| compound | case | functional | maximum host-atom displacement Δr_max [Å] |
|---|---|---|---|
| ilmenite-type MnSnO3 | neutral Mn self-interstitial (Mn(i)), 40-site supercell | PBE | 0.667 |